PET-OMat-S (machine-learned potential) run on Zn2Si (Fm-3m) finished: νH = 0.394, isotropic aggregate VP = 4.197 km s⁻¹, speed of sound (shear waves, polycrystal) = 1.756 km s⁻¹, Debye temperature derived from elastic moduli = 229.1 K
PBEsol run on Cr4 Hf1 Nb1 (F-43m) finished: νH = 0.339, isotropic aggregate VP = 5.931 km s⁻¹, speed of sound (shear waves, polycrystal) = 2.931 km s⁻¹, Debye temperature derived from elastic moduli = 407.4 K
PET-OMat-S (machine-learned potential) run on Al1 Fe1 Hf1 Ir1 (F-43m) finished: νH = 0.280, isotropic aggregate VP = 5.063 km s⁻¹, speed of sound (shear waves, polycrystal) = 2.797 km s⁻¹, Debye temperature derived from elastic moduli = 378.8 K
PET-OMAD-S (machine-learned potential) run on Ta6GaPt (Pm-3) finished: νH = 0.314, isotropic aggregate VP = 4.327 km s⁻¹, speed of sound (shear waves, polycrystal) = 2.254 km s⁻¹, Debye temperature derived from elastic moduli = 292.9 K